First-principles data

TaP [P-6m2]; r²SCAN (remark: metallic, and in good metals electrons carry most of the heat); Pugh's ratio B/G 1.60; speed of sound (longitudinal) 5.90 km s⁻¹; shear sound velocity 3.45 km s⁻¹; vm 3.82 km s⁻¹; Debye temperature 454 K; minimum lattice thermal conductivity 1.1 W/(m K)
MgFe₃(PO₄)₃ [P1]; r²SCAN+U; Pugh's ratio B/G 1.35; speed of sound (longitudinal) 3.82 km s⁻¹; shear sound velocity 2.33 km s⁻¹; vm 2.57 km s⁻¹; Debye temperature 320 K; minimum lattice thermal conductivity 0.82 W/(m K)
Mg₄Sc₃S₈ [C2/m]; r²SCAN (remark: metallic, and in good metals electrons carry most of the heat); Pugh's ratio B/G 1.48; speed of sound (longitudinal) 7.33 km s⁻¹; shear sound velocity 4.37 km s⁻¹; vm 4.84 km s⁻¹; Debye temperature 542 K; minimum lattice thermal conductivity 1.3 W/(m K)
Y₂Pd₃CuSi₄ [P4̄m2]; r²SCAN (remark: metallic, and in good metals electrons carry most of the heat); Pugh's ratio B/G 2.75; speed of sound (longitudinal) 5.55 km s⁻¹; shear sound velocity 2.75 km s⁻¹; vm 3.08 km s⁻¹; Debye temperature 358 K; minimum lattice thermal conductivity 0.94 W/(m K)
Ti3NiIr2GaAl2 [Amm2]; r²SCAN (remark: metallic, and in good metals electrons carry most of the heat); Pugh's ratio B/G 1.94; speed of sound (longitudinal) 5.91 km s⁻¹; shear sound velocity 3.27 km s⁻¹; vm 3.64 km s⁻¹; Debye temperature 443 K; minimum lattice thermal conductivity 1.2 W/(m K)
MgAu₂(SO₄)₄ [Fdd2]; r²SCAN; Pugh's ratio B/G 1.92; speed of sound (longitudinal) 4.22 km s⁻¹; shear sound velocity 2.34 km s⁻¹; vm 2.60 km s⁻¹; Debye temperature 324 K; minimum lattice thermal conductivity 0.86 W/(m K)
VO(SeO₄) [C2/c]; r²SCAN; Pugh's ratio B/G 1.37; speed of sound (longitudinal) 6.14 km s⁻¹; shear sound velocity 3.74 km s⁻¹; vm 4.13 km s⁻¹; Debye temperature 531 K; minimum lattice thermal conductivity 1.4 W/(m K)
CaCuAs [P6̄m2]; r²SCAN (remark: metallic, and in good metals electrons carry most of the heat); Pugh's ratio B/G 1.63; speed of sound (longitudinal) 5.13 km s⁻¹; shear sound velocity 2.98 km s⁻¹; vm 3.31 km s⁻¹; Debye temperature 362 K; minimum lattice thermal conductivity 0.83 W/(m K)
AcHIBr [R3m]; r²SCAN+rVV10; Pugh's ratio B/G 1.62; speed of sound (longitudinal) 2.61 km s⁻¹; shear sound velocity 1.52 km s⁻¹; vm 1.68 km s⁻¹; Debye temperature 161 K; minimum lattice thermal conductivity 0.32 W/(m K)
C₁₀H₁₁BrO [P2₁]; r²SCAN+rVV10; Pugh's ratio B/G 1.59; speed of sound (longitudinal) 3.42 km s⁻¹; shear sound velocity 2.00 km s⁻¹; vm 2.21 km s⁻¹; Debye temperature 312 K; minimum lattice thermal conductivity 0.92 W/(m K)
orthorhombic Sc₂W₃O₁₂; r²SCAN; Pugh's ratio B/G 1.41; speed of sound (longitudinal) 3.93 km s⁻¹; shear sound velocity 2.37 km s⁻¹; vm 2.63 km s⁻¹; Debye temperature 296 K; minimum lattice thermal conductivity 0.69 W/(m K)
SrCr₂(SeO₃)₄ [P2/m]; r²SCAN+U; Pugh's ratio B/G 1.66; speed of sound (longitudinal) 5.01 km s⁻¹; shear sound velocity 2.90 km s⁻¹; vm 3.21 km s⁻¹; Debye temperature 397 K; minimum lattice thermal conductivity 1.0 W/(m K)
RbTlAu₂Se₂ [Amm2]; r²SCAN+rVV10; Pugh's ratio B/G 3.47; speed of sound (longitudinal) 1.84 km s⁻¹; shear sound velocity 0.84 km s⁻¹; vm 0.95 km s⁻¹; Debye temperature 91 K; minimum lattice thermal conductivity 0.20 W/(m K)
C₁₈H₃₂Cl₂CoN₁₂O₄ [P1̄]; r²SCAN+rVV10; Pugh's ratio B/G 2.65; speed of sound (longitudinal) 3.74 km s⁻¹; shear sound velocity 1.87 km s⁻¹; vm 2.10 km s⁻¹; Debye temperature 294 K; minimum lattice thermal conductivity 0.92 W/(m K)
BiHfSbO₆ [P3̄1c]; r²SCAN; Pugh's ratio B/G 2.19; speed of sound (longitudinal) 5.36 km s⁻¹; shear sound velocity 2.86 km s⁻¹; vm 3.19 km s⁻¹; Debye temperature 396 K; minimum lattice thermal conductivity 1.1 W/(m K)
Ba₂Ca₃Au₂ [C2/m]; r²SCAN (remark: metallic, and in good metals electrons carry most of the heat); Pugh's ratio B/G 2.21; speed of sound (longitudinal) 2.55 km s⁻¹; shear sound velocity 1.36 km s⁻¹; vm 1.51 km s⁻¹; Debye temperature 135 K; minimum lattice thermal conductivity 0.26 W/(m K)